Calculated properties

When tetragonal MnRhAu₂ [P4/mmm, tetragonal] is calculated with r2SCAN, the Bader partial charge averaged over Mn sites is 1.03 e, the Bader partial charge averaged over Rh sites is -0.19 e and the Bader partial charge averaged over Au sites is -0.42 e.

We ran r2SCAN+rVV10 on monoclinic LaBiS₃ [P2₁/m, monoclinic] and found that its Bader partial charge averaged over La sites is 1.92 e, its Bader partial charge averaged over Bi sites is 1.38 e and its Bader partial charge averaged over S sites is -1.10 e.

When CsAg2CeF8 [I422] is calculated with r2SCAN, the Bader partial charge averaged over Cs sites is 0.94 e, the Bader partial charge averaged over Ag sites is 1.07 e, the Bader partial charge averaged over Ce sites is 2.66 e and the Bader partial charge averaged over F sites is -0.72 e.

We ran r2SCAN+rVV10 on orthorhombic CsIn₂Br₃ [Pmc2₁, orthorhombic] and found that its Bader partial charge averaged over Cs sites is 0.83 e, its Bader partial charge averaged over In sites is 0.67 e and its Bader partial charge averaged over Br sites is -0.73 e.

When tetragonal Pd₂AgAl₃ [P4/mmm, tetragonal] is calculated with r2SCAN, the Bader partial charge averaged over Pd sites is -1.92 e, the Bader partial charge averaged over Ag sites is -1.09 e and the Bader partial charge averaged over Al sites is 1.64 e.

We ran r2SCAN on orthorhombic Mg₁₃Ga₃ [Amm2, orthorhombic] and found that its Bader partial charge averaged over Mg sites is 0.70 e and its Bader partial charge averaged over Ga sites is -3.02 e.

We ran r2SCAN on HfN [P63/mmc] and found that its Bader partial charge averaged over Hf sites is 1.95 e and its Bader partial charge averaged over N sites is -1.95 e.

When monoclinic Fe₂Co₂Ni₅ [C2/m, monoclinic] is calculated with r2SCAN, the Bader partial charge averaged over Fe sites is 0.41 e, the Bader partial charge averaged over Co sites is 0.04 e and the Bader partial charge averaged over Ni sites is -0.18 e.

We ran r2SCAN on monoclinic Al₂SiO₅ [Pm, monoclinic] and found that its Bader partial charge averaged over Al sites is 2.59 e, its Bader partial charge averaged over Si sites is 3.33 e and its Bader partial charge averaged over O sites is -1.70 e.

When monoclinic Ru₂SbTe₃ [Pm, monoclinic] is calculated with r2SCAN, the Bader partial charge averaged over Ru sites is -0.18 e, the Bader partial charge averaged over Sb sites is 0.34 e and the Bader partial charge averaged over Te sites is 0.01 e.

We ran r2SCAN on La4RhIn12 [Im-3m] and found that its Bader partial charge averaged over La sites is 1.28 e, its Bader partial charge averaged over Rh sites is -0.91 e and its Bader partial charge averaged over In sites is -0.35 e.

When rhombohedral Al₄B₆O₁₅ [R3, rhombohedral] is calculated with r2SCAN, the Bader partial charge averaged over Al sites is 2.60 e, the Bader partial charge averaged over B sites is 2.44 e and the Bader partial charge averaged over O sites is -1.67 e.

When Mg2PdCu [P4/mmm] is calculated with r2SCAN, the Bader partial charge averaged over Mg sites is 1.57 e, the Bader partial charge averaged over Pd sites is -1.87 e and the Bader partial charge averaged over Cu sites is -1.27 e.

We ran r2SCAN on tetragonal CoRh₄Zn₂Ge [P4/mmm, tetragonal] and found that its Bader partial charge averaged over Co sites is 0.51 e, its Bader partial charge averaged over Rh sites is -0.49 e, its Bader partial charge averaged over Zn sites is 0.50 e and its Bader partial charge averaged over Ge sites is 0.47 e.

When orthorhombic tellurium trioxide (TeO₃) [Pna2₁, orthorhombic] is calculated with r2SCAN, the Bader partial charge averaged over Te sites is 3.49 e and the Bader partial charge averaged over O sites is -1.16 e.

We ran r2SCAN on hexagonal LaAgGa [P6̄m2, hexagonal] and found that its Bader partial charge averaged over La sites is 1.46 e, its Bader partial charge averaged over Ag sites is -0.83 e and its Bader partial charge averaged over Ga sites is -0.64 e.

We ran r2SCAN on tetragonal RhIr [I4₁/amd, tetragonal] and found that its Bader partial charge averaged over Rh sites is 0.09 e and its Bader partial charge averaged over Ir sites is -0.09 e.

When orthorhombic MnPt₂Zn₈ [Immm, orthorhombic] is calculated with r2SCAN, the Bader partial charge averaged over Mn sites is 0.53 e, the Bader partial charge averaged over Pt sites is -1.21 e and the Bader partial charge averaged over Zn sites is 0.24 e.

We ran r2SCAN on monoclinic IrSn₃S [C2/c, monoclinic] and found that its Bader partial charge averaged over Ir sites is -1.27 e, its Bader partial charge averaged over Sn sites is 0.77 e and its Bader partial charge averaged over S sites is -1.06 e.

We ran r2SCAN on orthorhombic CaCu₃Ga₂ [Cmcm, orthorhombic] and found that its Bader partial charge averaged over Ca sites is 1.42 e, its Bader partial charge averaged over Cu sites is -0.41 e and its Bader partial charge averaged over Ga sites is -0.09 e.

We ran r2SCAN on tetragonal CaV₂Ru₃ [P4/mmm, tetragonal] and found that its Bader partial charge averaged over Ca sites is 1.19 e, its Bader partial charge averaged over V sites is 1.16 e and its Bader partial charge averaged over Ru sites is -1.17 e.

When tetragonal CuAuSn [I4/mmm, tetragonal] is calculated with r2SCAN, the Bader partial charge averaged over Cu sites is 0.16 e, the Bader partial charge averaged over Au sites is -0.79 e and the Bader partial charge averaged over Sn sites is 0.64 e.

When orthorhombic VRhPd₂ [Pmmn, orthorhombic] is calculated with r2SCAN, the Bader partial charge averaged over V sites is 1.28 e, the Bader partial charge averaged over Rh sites is -0.43 e and the Bader partial charge averaged over Pd sites is -0.43 e.

When monoclinic Rb₃NpPu₂S₆ [C2/m, monoclinic] is calculated with r2SCAN+rVV10, the Bader partial charge averaged over Rb sites is 0.80 e, the Bader partial charge averaged over Np sites is 1.90 e, the Bader partial charge averaged over Pu sites is 1.82 e and the Bader partial charge averaged over S sites is -1.32 e.